Simulation summary

MoTe2, neutral molybdenum-on-tellurium antisite defect (MoTe) (site 1 of 2) in a sheet, 36-atom cell, Te-rich | LDA (remark: doubtful: it includes the strain energy of another functional's geometry) | energy of formation 4.25 eV
Co3Au (Pm-3m), neutral gold vacancy defect (VAu), 32-atom cell, Co-rich | PBEsol | energy of formation 2.76 eV
Zr3NbC4 (R-3m), neutral Nb-on-Zr antisite (site 2 of 2), 32-atom cell, from the pure elements | PBE | energy of formation 0.47 eV
HfTiO4 (Pc), neutral Ti vacancy, 24-atom cell, from the pure elements | AM05 (remark: doubtful: it includes the strain energy of another functional's geometry) | energy of formation 15.46 eV
ZnGeN2 (R3m), neutral zinc vacancy defect (VZn), under -0.8% of biaxial strain in the (0001) plane (on the ordered crystal's own axes), 28-atom cell, from the pure elements | PBE (remark: doubtful: it includes the strain energy of another functional's geometry) | energy of formation 3.54 eV
ordered Sc0.75In0.25N (Fmmm), neutral indium vacancy defect (VIn), 32-atom cell, from the pure elements | LDA (remark: doubtful: it includes the strain energy of another functional's geometry) | energy of formation 5.31 eV
ordered Mg0.25Zn0.75S (P3m1), neutral zinc vacancy defect (VZn) (site 1 of 3), 32-atom cell, from the pure elements | MACE-MPA-0 (machine-learned potential) | energy of formation 3.78 eV
CuPt-ordered In0.5Al0.5P (R3m), neutral indium-on-aluminum antisite defect (InAl), 28-atom cell, from the pure elements | BLYP (remark: doubtful: it includes the strain energy of another functional's geometry) | energy of formation 1.56 eV
Se (P3121), neutral single vacancy (VSe), 27-atom cell, from the pure elements | r2SCAN (remark: doubtful: it includes the strain energy of another functional's geometry) | energy of formation 1.19 eV
HfZrSe2Te2 (P3m1), neutral selenium vacancy defect (VSe) (next to 3 Zr), 24-atom cell, from the pure elements | PBE (remark: doubtful: it includes the strain energy of another functional's geometry) | energy of formation 3.38 eV
Pb5CdTe6 (P-1), neutral lead vacancy defect (VPb) (site 1 of 3), 24-atom cell, from the pure elements | LDA | energy of formation 1.72 eV
ordered Sc0.75Al0.25N (C2/m), neutral scandium vacancy defect (VSc) (site 1 of 2), 32-atom cell, from the pure elements | PBEsol | energy of formation 9.18 eV
ordered Hf0.75Zr0.25O2 (P-4m2), neutral interstitial zirconium (Zr_i), 48-atom cell, from the pure elements | r2SCAN | energy of formation 3.76 eV
TaSnSe4 (P-3m1), neutral Sn vacancy, 24-atom cell, from the pure elements | optB88-vdW (remark: doubtful: it includes the strain energy of another functional's geometry) | energy of formation 2.52 eV
In2GaPAs2 (P1), neutral indium-on-gallium antisite defect (InGa) (next to 3 As and 1 P), 24-atom cell, from the pure elements | MACE-MPA-0 (machine-learned potential) | energy of formation 0.25 eV
LiBa3N (P63/mmc), neutral N vacancy, 30-atom cell, from the pure elements | r²SCAN+rVV10 (remark: doubtful: it includes the strain energy of another functional's geometry) | energy of formation 2.45 eV